Ni substituting for Al at the Σ5 (210)[001] symmetric tilt grain boundary in L12 Al3Sc, 0.89 solute atoms per nm² by r²SCAN → minimum Ni-Al distance 2.40 Å, normal expansion relative to the clean grain boundary -0.10 Å
Ni substituting for Al at the Σ3 (112)[1-10] symmetric tilt grain boundary in CsCl-type RuAl, 2.29 solute atoms per nm² by r²SCAN (remark: a lower, rearranged form isn't counted) → minimum Ni-Al distance 2.50 Å, minimum Ni-Ru distance 2.53 Å, q_Bader(Ni solute) -0.18 e, normal expansion relative to the clean grain boundary -0.05 Å
NiAl [Pm-3m], in shear on (110) along [001], other stresses relaxed by r²SCAN (remark: past the first instability in r2SCAN) → shortest Ni–Al bond length at peak stress among bonds present in the unstrained crystal 2.35 Å, largest separation of initially neighbouring nickel and aluminum atoms at the highest stress reached 2.87 Å, shortest Ni–Ni bond length at peak stress among bonds present in the unstrained crystal 2.74 Å, largest separation of initially neighboring nickel atoms at the highest stress reached 3.03 Å, shortest Al–Al bond length at peak stress among bonds present in the unstrained crystal 2.74 Å, largest separation of initially neighboring aluminum atoms at the highest stress reached 3.03 Å